When Hf$_\text{Ti}$ in Ti$_{2}$NbTa$_{2}$C$_{5}$ in #166 (1-in-8 replacement) is calculated with PBEsol, the energy of substitution is 0.05 eV.
We ran PBEsol on SrBe$_{2}$P$_{2}$ in #139 and found that its bulk modulus B$_{0}$ is 75 GPa.
We ran r²SCAN+D3(BJ) on a sheet of WSSe in Pmma (1 layer) and found that its formation energy from the elements is -0.72 eV/atom.
We ran r2SCAN on a vanadium substitutional on Co in Mn$_{2}$CoGa in #216 (1-in-8 replacement) (remark: doubtful: the average over energy may be far from the value at the Fermi level itself, and can even change the other way) and found that its average DOS within approximately ±0.4 eV of the Fermi level is 0.431 states/eV per atom and its spin polarization ratio near the Fermi energy is 2.29 %.
We ran HSE06 on a neutral Pt-on-Au antisite (next to 5 Ag, 7 Au and 1 Pt) in PtAu8Ag6 in R-3 (30-atom cell, from the pure elements) (remark: doubtful: it includes the strain energy of another functional's geometry) and found that its ΔE$_{f}$ is 0.11 eV.
When a neutral Zn vacancy (14-fold site) in BaLa2Zn3 in P4/mmm (24-atom cell) is calculated with r²SCAN+SOC, the average DOS within approximately ±0.4 eV of the Fermi level is 0.933 states/eV per atom.
When Ru substituting for Ge in GeS2 in P42/nmc (1 in 8) is calculated with r²SCAN+D3(BJ), the lattice parameter a is 3.477 Å, the c-axis length is 10.85 Å, the avg. dopant–NN distance (4 neighbors) is 2.211 Å and the volume change per atom is -0.843 %.
When As$_\text{Te}$ (site 2 of 4) in Ge$_{7}$SSe$_{2}$Te$_{4}$ in #8 (1-in-12 replacement) is calculated with LAK (remark: doubtful: it includes the strain energy of another functional's geometry), the energy of substitution is 0.36 eV.
We ran PBEsol on the (0 0 1) facet of Nb$_{11}$W in #71 (t$_{film}$ = 9.8 Å) and found that its surface energy σ is 2.63 J/m².
We ran PBEsol on Ga$_\text{Si}$ (site 2 of 2) in MoSi$_{3}$C$_{4}$ in #25 (doped with 8.33% gallium) and found that its average DOS within approximately ±0.4 eV of the Fermi level is 0.343 states/eV per atom.
We ran r2SCAN on Ge$_\text{Co}^{0}$ (next to 11 Co and 1 Ge) in Co$_{8}$Ge in #139 (27-atom host supercell) and found that its average outward relaxation of the first-neighbor shell around the defect is 0.037 Å and its greatest distance moved by any host atom is 0.126 Å.
When the (11$\bar{2}$0) facet of Cs$_{3}$RbNa$_{2}$As$_{2}$ in #156 (t$_{film}$ = 5.4 Å) is calculated with PBEsol, the surface energy σ is 0.19 J/m².
When the (010) surface of Ca2VO4 in Pbam (9.2 Å film) is calculated with HSEsol, the max. atomic spin moment m$_{s}$ is 0.848 Bohr magnetons.
We ran HSE06 on B$_\text{Si}$ (next to 1 Ge, 2 Si and 1 Sn) in Si$_{4}$Ge$_{3}$Sn in #35 (1-in-16 replacement) and found that its computed widest DOS gap near the Fermi level E$_{F}$ is 0.479 eV and its computed highest occupied to lowest unoccupied eigenvalue gap is 0.000 eV.
When H$_\text{i}^{0}$ in BaAg$_{10}$Zn$_{2}$ in #2 (26-atom host supercell) is calculated with r2SCAN, the average DOS within approximately ±0.4 eV of the Fermi level is 0.291 states/eV per atom.
We ran HSE06 on Ag$_{5}$Cu in #38 and found that its average DOS within approximately ±0.4 eV of the Fermi level is 0.247 states/eV per atom.